First-principles data

reaction of H3O⁺(aq) with the SiO2 model cluster SiF3-OSi(OSiH3)3 that hydrolyzes the Si–O bond, plus 3 explicit H2O, etchant conc. 1 M, proceeding associatively / ωB97M-V/SMD//B3LYP-D4 (remark: this method missed its lab check; probably too high, as the hydronium must stay beside the bond) / ΔG‡ component at 25 °C from the electronic energy in vacuum: 80.1 kJ/mol / ΔΔG‡_solv (continuum model, 25 °C): -100.4 kJ/mol / ΔZPE term of the free-energy barrier ΔG‡ at 25 °C: 16.1 kJ/mol / finite-temperature enthalpy correction to the Gibbs free energy barrier (without ZPVE) at 25 °C: -8.0 kJ/mol / entropic component of the activation free energy (−TΔS, 25 °C): 76.2 kJ/mol